rock-salt ScN in Fm-3m, +2.25% shear strain between [110] and [001] / PET-OMat-S (machine-learned potential) / strain-induced change in total energy: 2.939 meV atom⁻¹ / shearing stress (τ): 3.644 GPa
rhombohedral GeS in R3m, No. 160, +1.5% (0001) biaxial strain, out-of-plane dimension fixed / PET-OMat-S (machine-learned potential) / strain-induced change in total energy: 3.465 meV atom⁻¹ / mean in-plane stress (negative in compression): 1.654 GPa